Computed values

We ran r2SCAN meta-GGA on TiPd₉Sb₂ [P4/mmm] and found that its shortest Pd–Pd bond length is 2.73 Å, its minimum titanium–palladium bond distance d_min is 2.73 Å and its minimum palladium–antimony bond distance d_min is 2.81 Å.

We ran r2SCAN meta-GGA on Cu3Au-type PdAu₃ and found that its minimum palladium–gold bond distance d_min is 2.88 Å.

When Ca4Pd3Au [Pmm2] is calculated with r2SCAN meta-GGA, the shortest Pd–Pd bond length is 2.77 Å, the minimum palladium–gold bond distance d_min is 2.79 Å and the minimum calcium–palladium bond distance d_min is 3.00 Å.

When MgIrGa₄ [Pmma] is calculated with r2SCAN meta-GGA, the minimum iridium–gallium bond distance d_min is 2.40 Å, the shortest Ga–Ga bond length is 2.58 Å and the minimum magnesium–iridium bond distance d_min is 2.64 Å.

We ran r2SCAN meta-GGA on Y2Cu3Si [Pmm2] and found that its minimum copper–silicon bond distance d_min is 2.35 Å, its shortest Cu–Cu bond length is 2.44 Å and its minimum yttrium–copper bond distance d_min is 2.98 Å.

We ran r²SCAN+U+rVV10 on TlVSbI6 [P312] and found that its minimum vanadium–iodine bond distance d_min is 2.87 Å, its minimum antimony–iodine bond distance d_min is 3.02 Å and its minimum thallium–iodine bond distance d_min is 3.41 Å.

When Lu5Sn3O [I4/mcm] is calculated with r2SCAN meta-GGA, the minimum lutetium–oxygen bond distance d_min is 2.17 Å and the minimum lutetium–tin bond distance d_min is 3.05 Å.

When CaSnSi4O10 [P4/ncc] is calculated with r2SCAN meta-GGA, the minimum silicon–oxygen bond distance d_min is 1.60 Å, the minimum tin–oxygen bond distance d_min is 2.24 Å and the minimum calcium–oxygen bond distance d_min is 2.36 Å.

When Pd₂AuIn [Pmma] is calculated with r2SCAN meta-GGA, the minimum palladium–indium bond distance d_min is 2.72 Å and the minimum palladium–gold bond distance d_min is 2.81 Å.

We ran r²SCAN+rVV10 on Cs₂PtBr₄ [P4/mmm] and found that its minimum platinum–bromine bond distance d_min is 2.45 Å and its minimum cesium–bromine bond distance d_min is 3.64 Å.

When C₂₆H₁₈Br₄CuN₄O₂ [P-1] is calculated with r²SCAN+rVV10, the minimum nitrogen–hydrogen bond distance d_min is 1.01 Å, the minimum hydrogen–carbon bond distance d_min is 1.08 Å, the minimum nitrogen–carbon bond distance d_min is 1.32 Å, the minimum carbon–oxygen bond distance d_min is 1.36 Å, the shortest C–C bond length is 1.37 Å and the minimum carbon–bromine bond distance d_min is 1.89 Å.

When Hf₃Ni₂Zn₉ [Immm] is calculated with r2SCAN meta-GGA, the shortest Zn–Zn bond length is 2.45 Å, the minimum nickel–zinc bond distance d_min is 2.49 Å, the minimum hafnium–nickel bond distance d_min is 2.64 Å and the minimum hafnium–zinc bond distance d_min is 2.85 Å.

We ran r²SCAN+U+rVV10 on CsCu₂TcBr₈ [C2/m] and found that its minimum copper–bromine bond distance d_min is 2.34 Å, its minimum technetium–bromine bond distance d_min is 2.51 Å and its minimum cesium–bromine bond distance d_min is 3.65 Å.

When LaCu2Al3 [Cmcm] is calculated with r2SCAN meta-GGA, the minimum copper–aluminum bond distance d_min is 2.45 Å and the minimum lanthanum–aluminum bond distance d_min is 3.25 Å.

When GeBr3Cl [Pmn21] is calculated with r²SCAN+rVV10, the minimum germanium–chlorine bond distance d_min is 2.13 Å and the minimum germanium–bromine bond distance d_min is 2.28 Å.

We ran r2SCAN meta-GGA on Sr₂Ir₃PdGa₄ [P-4m2] and found that its minimum iridium–gallium bond distance d_min is 2.52 Å, its minimum palladium–gallium bond distance d_min is 2.52 Å and its minimum strontium–gallium bond distance d_min is 3.30 Å.